First-principles data

formula & symmetry & case & functional & strain energy [meV atom⁻¹] & average of the two in-plane principal stresses (tension taken as positive) [GPa] \\
\hline
tetragonal NdZnSbO & P4/nmm & biaxial ε∥ = -1.5%, (001) plane & MACE-MPA-0 (machine-learned potential) & 4.056 & -2.099 \\